DFT results

r²SCAN predicts that a Ga atom (with a share of the trapped electrons; neighbours O at 1.86, 1.89 and 1.95 Å; nearest metal Ga at 2.58 Å; 1.44 Å from the defect) at an O vacancy holding one H (charge -1; as H on metal; the missing O was bonded to 2 Ga and 1 Zn; nearest metals Ga at 1.4 Å, Ga at 1.4 Å, Zn at 1.9 Å, Ga at 3.8 Å and In at 3.8 Å) in amorphous InGaZnO4 with a low mass density of 5.24 g cm⁻³ (remark: a learned potential made the glass; metals trap two of the electrons, and in HSE06 such forms are almost never as stable as charge +1) has a gain of s electrons in the atom's sphere (relative to the same atom without the defect) of 0.11.